When zircon-type LuPO$_{4}$(110) (I4$_{1}$/amd) (film thickness 4.8 Å) is calculated with r²SCAN, the average nearest-neighbor distance is 1.655 Å, the separation of the film's two opposite outermost atomic planes is 4.238 Å and the shortest interatomic distance is 1.522 Å.
We ran GGA-PBE on rhombohedral In$_{3}$Al$_{2}$As$_{4}$Sb(11$\bar{2}$0) (R3m) (film thickness 4.3 Å) and found that its average nearest-neighbor distance is 2.539 Å, its separation of the film's two opposite outermost atomic planes is 3.278 Å and its shortest interatomic distance is 2.426 Å.